When a Si(Hf)-C(O) pair in m-HfO2 (charge +3, spin 1/2, on the O site with 3 Hf at a mean 2.08 Å, about C1 symmetry, nucleus: Hf with 6 O at 2.02 to 2.23 Å and 1 C at 2.71 Å, 2.71 Å from the atom with the most spin) is calculated with PBEsol on HSE06 geometries (remark: the isotropic part lacks core polarization), the ¹⁷⁷Hf Fermi contact hyperfine interaction is -5.25 MHz and the ¹⁷⁷Hf dipolar HFC A_dip (A∥ = A_iso + 2A_dip) is 5.00 MHz.